DFT results

Calculations on ZnSiAsP (I2_12_12_1, No. 24) with r²SCAN yield a mean distance from As to its 4 nearest neighbours of 2.391 Å. With r²SCAN, we obtain for ordered In0.5Ga0.25Al0.25Sb0.5As0.25P0.25 (Cm, No. 8) a mean distance from As to its 4 nearest neighbours of 2.558 Å and a mean distance from Sb to its 4 nearest neighbours of 2.716 Å. With r²SCAN, we obtain for AlB3As4 (Cm) a mean distance from As to its 4 nearest neighbours of 2.183 Å. Calculations on ordered In0.2Al0.8As0.4Sb0.6 (Cm, No. 8) with HSE06 yield a mean distance from As to its 4 nearest neighbours of 2.513 Å. With r²SCAN, we obtain for ordered AlSb0.25As0.75 (P2_1, No. 4) a mean distance from As to its 4 nearest neighbours of 2.508 Å and a mean distance from Sb to its 4 nearest neighbours of 2.656 Å. Calculations on Al5NAs3Sb (Cm, No. 8) with r²SCAN yield a mean distance from As to its 4 nearest neighbours of 2.448 Å. Calculations on MgGeAs2O8 (C2/m) with HSE06 (remark: doubtful: two programs disagree under PBEsol) yield a mean distance from As to its 4 nearest neighbours of 1.687 Å. With r2SCAN+D3(BJ), we obtain for Au2AsPSe8 (P1, No. 1) a mean distance from As to its 4 nearest neighbours of 2.335 Å. With HSE06, we obtain for Ru3As2P10 (P1, No. 1) a mean distance from As to its 4 nearest neighbours of 2.354 Å. With r²SCAN, we obtain for In6P4SbAs (Cm, No. 8) a mean distance from As to its 4 nearest neighbours of 2.634 Å and a mean distance from Sb to its 4 nearest neighbours of 2.752 Å. Calculations on ordered Ga0.625Al0.375Sb0.5As0.5 (Amm2, No. 38) with HSE06 yield a mean distance from As to its 4 nearest neighbours of 2.505 Å. With r²SCAN, we obtain for In5N2PSbAs (Cm) a mean distance from As to its 4 nearest neighbours of 2.616 Å and a mean distance from Sb to its 4 nearest neighbours of 2.777 Å. Calculations on Ga4In2N2Sb3As (P1, No. 1) with r²SCAN yield a mean distance from As to its 4 nearest neighbours of 2.542 Å. With r²SCAN, we obtain for In4NSbAs2 (Pmm2, No. 25) a mean distance from As to its 4 nearest neighbours of 2.634 Å. Calculations on Ca2As3PN8 (P1) with r²SCAN yield a mean distance from As to its 4 nearest neighbours of 1.788 Å. Calculations on In3Al3As3N2Sb (Cm, No. 8) with r²SCAN yield a mean distance from As to its 4 nearest neighbours of 2.539 Å and a mean distance from N to its 4 nearest neighbours of 2.122 Å. Calculations on ordered GaSb0.75As0.25 (Cm, No. 8) with r²SCAN yield a mean distance from As to its 4 nearest neighbours of 2.523 Å and a mean distance from Sb to its 4 nearest neighbours of 2.636 Å. Calculations on ordered MgSn0.5Ge0.5As1.5P0.5 (P1, No. 1) with r²SCAN yield a mean distance from As to its 4 nearest neighbours of 2.571 Å. With r²SCAN, we obtain for SrZrAsPO8 (Cm) (remark: doubtful: two programs disagree under PBEsol) a mean distance from As to its 4 nearest neighbours of 1.683 Å. Calculations on ordered In0.25Ga0.5Al0.25Sb0.25As0.75 (Amm2, No. 38) with r²SCAN yield a mean distance from As to its 4 nearest neighbours of 2.532 Å. With PBEsol, we obtain for MgBeGe2AsP3 (P1, No. 1) a mean distance from As to its 4 nearest neighbours of 2.421 Å. Calculations on Cd3Sn3Bi2AsSb3 (Cm) with r²SCAN yield a mean distance from As to its 4 nearest neighbours of 2.586 Å and a mean distance from Bi to its 4 nearest neighbours of 2.841 Å. Calculations on In5GaAsPSb4 (Cm, No. 8) with r²SCAN yield a mean distance from As to its 4 nearest neighbours of 2.646 Å and a mean distance from P to its 4 nearest neighbours of 2.613 Å. Calculations on InGaAl2As2Sb2 (P2) with HSE06 yield a mean distance from As to its 4 nearest neighbours of 2.549 Å.